Simulation summary

With HSE06 hybrid DFT, we obtain for an N dangling bond (backed by two Si) near the interface of SiO2 on Si3N4 (6.6 Å into the amorphous Si3N4 from interface 2) (remark: one site in one model; this method missed its lab check) a (+1/0) charge transition level above the a-Si3N4 VBM of 1.11 eV and a (0/-1) charge transition level above the a-Si3N4 VBM of 1.46 eV.